Calculations on Al_Si-Mg_Si in quartz (silicon(IV) oxide) in P3₂21 with HSE06 (remark: the host may rearrange around Al_Si–Mg_Si(+2); the host may rearrange around Mg_Si(+1); a lower state of Mg_Si(+1) may be missing) yield a pair binding energy (positive if bound) for Al_Si⁺¹ + Mg_Si⁺¹ → (Al_Si-Mg_Si)⁺² of 1.99 eV. With r²SCAN, we obtain for Cl_S-V_Mo in 2H-moly disulfide in P6₃/mmc (remark: Cl_S–v_Mo(-3) may not be converged; v_Mo(-3) may not be converged) a pair binding energy (positive if bound) for Cl_S⁰ + V_Mo⁻³ → (Cl_S-V_Mo)⁻³ of 2.10 eV. Calculations on Cl_O-F_O in monoclinic zirconium(IV) oxide in P2₁/c with HSE06 yield a pair binding energy (positive if bound) for EF at midgap of 0.03 eV, a pair binding energy (positive if bound) for EF at the CBM of 0.37 eV and a pair binding energy (positive if bound) for neutral defects of 0.37 eV. Calculations on V_O-Hᵢ in α-tin(II) oxide in P4/nmm with HSE06 (remark: the atom fills the vacancy) yield a pair binding energy (positive if bound) for V_O⁰ + Hᵢ⁺¹ → (V_O-Hᵢ)⁺¹ of 1.28 eV.